Crystal	Case	Theory	Remark	Initial-state O 1s core-level shift (CLS) from the mean O binding energy in the defect-free film [eV]	Initial-state oxygen 1s core-electron binding energy minus that of the same atom without the defect [eV]
InGaZnO4 (amorphous)	O atom (bonded to 2 In, 1 Ga and 1 Zn; 3.24 Å from the defect) at interstitial H (charge -1; as a hydroxyl; nearest metals Zn at 2.4 Å, Zn at 2.5 Å, In at 2.6 Å, Zn at 3.0 Å and Ga at 3.4 Å)	r2SCAN	not checked against measurements; a learned potential made the glass; metals trap two of the electrons, and in HSE06 such forms are almost never as stable as charge +1; without the cell's charged background, about 0.2 eV higher per unit of positive charge; with the core hole its sign may differ	0.76	0.15